DFT results

Within DFT (r2SCAN), HfMnH₃ (Cmcm) is found to have a D_calc of 9.93 g/cm^3, a crystal binding energy relative to isolated atoms of 3.60 eV per atom and an electronic density of states at the Fermi level N(EF) of 0.14 per eV per atom.
Li₃PO₂F₄ (Amm2) was studied in hybrid DFT (HSE06), where its calculated smallest direct gap equals 8.45 eV, its D_calc equals 2.11 g/cm^3 and its energy above the convex hull of competing phases equals 50 meV per atom.
Na₅Al₂P (P6̄m2) was studied in LAK, where its cell volume per atom equals 23 Å³/atom.
Within r2SCAN+rVV10, CuNb₂S₄ (Pmc2₁) is found to have a formation energy from the elements of -1.1 eV per atom.
ScTaBe₂B₂ (P6₃/mmc) was studied in DFT (r2SCAN), where its formation energy from the elements equals -0.6 eV per atom.
NaGaS2 (I-42d) was studied in HSEsol, where its cell volume per atom equals 22 Å³/atom.
Within r2SCAN+rVV10, Sr₄Ag₂C₆Se₅ (P321) is found to have a net magnetic moment μ of 0.0 Bohr magnetons per atom.
Within DFT (r2SCAN), MnPd₃H (Pm3̄m) is found to have a maximum atomic magnetic moment μ_max of 4.28 μ_B, a μ_0M_s of 0.86 T, an abs(P(EF)) of 28 % and an energetic preference for ferromagnetism over the lowest-lying alternative ordering of 12 meV per magnetic atom.
Within PBE0, NaSrFeIrO₆ (R3) is found to have a net magnetic moment μ of 0.0 Bohr magnetons per atom.
Within DFT (r2SCAN), Cr3CN (Cmcm) (no spin) is found to have a bulk modulus B0 of 341 GPa.
Within r2SCAN+D4, PNH3Cl3 (P21/m) is found to have a calculated smallest direct gap of 3.89 eV.
K3Bi4As3 (P-3) was studied in DFT (PBE), where its net magnetic moment μ equals 0.0 Bohr magnetons per atom.